Simulation summary

With Boltzmann equation in PET-MAD, on a structure that the potential relaxed and DFT didn't, with Hf's mass set to 118.7, we obtain for HfSnO4 (P2/m) (temperature: 300, mass of: Hf, mass: 118.7) an off-diagonal share of the phonon thermal conductivity at 300 K (BTE, machine-learned force field, mass of one atomic species changed) of 2.72 %, a 4ph share of the total scattering rate of heat-carrying phonons at 300 K (phonon BTE with an ML potential, mass substitution on one element) of 4.3 %, a phonon mean free path at 50% cumulative lattice thermal conductivity at 300 K (BTE, machine-learning potential, one element's mass changed) of 56.1 nm, a κ_lat(300 K) along the a axis from the BTE with MLIP force constants and mass substitution on one element of 20.48 W/m-K, a lattice thermal conductivity along the b axis at 300 K from the Boltzmann transport equation using a machine-learning potential with the atomic mass of one element changed of 29.71 W/m-K and a lattice thermal conductivity along the c axis at 300 K (BTE, machine-learning potential) with the atomic mass of one element changed of 22.80 W/m-K.
Calculations on orthorhombic Ge2 In1 K1 Sn3 (Cmc21) (temperature: 300, mass of: K, mass: 85.5) with Boltzmann equation in PET-MAD, on a structure that the potential relaxed and DFT didn't, with K's mass set to 85.5 yield an off-diagonal share of the phonon thermal conductivity at 300 K (BTE, machine-learned force field, mass of one atomic species changed) of 3.89 %, a 4ph share of the total scattering rate of heat-carrying phonons at 300 K (phonon BTE with an ML potential, mass substitution on one element) of 13.6 %, a phonon mean free path at 50% cumulative lattice thermal conductivity at 300 K (BTE, machine-learning potential, one element's mass changed) of 28.7 nm, a κ_lat(300 K) along the a axis from the BTE with MLIP force constants and mass substitution on one element of 3.07 W/m-K, a lattice thermal conductivity along the b axis at 300 K from the Boltzmann transport equation using a machine-learning potential with the atomic mass of one element changed of 2.70 W/m-K and a lattice thermal conductivity along the c axis at 300 K (BTE, machine-learning potential) with the atomic mass of one element changed of 1.71 W/m-K.